Calculated properties

hexagonal close-packed zirconium, (10-11) slab, slab thickness = 19.7 Å by r2SCAN → vacuum work function 3.80 eV [experiment: Zr (P63/mmc): work function 3.93 eV (photoelectric)]
As3Ga3In2Sb2 (R3m, #160) by SevenNet-l3i5 (machine-learned potential) → Hill shear modulus 17.60 GPa, Young's modulus (Voigt–Reuss–Hill average) 46.56 GPa, elastic stiffness c11 66.08 GPa, elastic stiffness c12 30.02 GPa, elastic stiffness c13 30.20 GPa, elastic stiffness c33 81.63 GPa
trigonal tellurium, (0001) slab, slab thickness = 9.9 Å by PBEsol (remark: doubtful) → shortest interatomic contact 2.731 Å
SeTe7W4 (Pm, #6) by HSE06@PBE → calculated widest gap in the density of states around EF 1.167 eV, calculated energy separation between the highest filled and lowest empty states 1.167 eV